First-principles data

Q: What does r2SCAN with HSE06 band edges give for Pr on Mg's site in MgAl2O4 spinel (Fd-3m) (remark: further charges may be stable; 4f levels left out)?
A: The ε(+1/0) − E_v is 6.72 eV and the E_c − ε(+1/0) is 0.45 eV.

Task: estimate the r2SCAN result for the (010) surface plane of VW2MnB4 (No. 25) (outermost layer W2B2, subsurface VMnB2).
Answer: workfunction 4.80 eV